Computed values

Zr3Al (space group Pm-3m, No. 221) by RPBE + defect scattering theory (remark: not checked against measurements) → residual resistivity per at.% of excess Zr (dilute limit, with Zr on Al's site as the compensating defect) 12.8 μΩ cm, residual resistivity per at.% of excess Al (dilute limit, with Al on Zr's site as the compensating defect) 32.4 μΩ cm
Zr2Si (space group I4/mcm, No. 140) by RPBE + defect scattering theory (remark: not checked against measurements; this defect holds the excess only above a site fraction of about 1e-04 at 400 °C) → residual resistivity per at.% of excess Zr (dilute limit, with Zr on Si's site as the compensating defect) 70.3 μΩ cm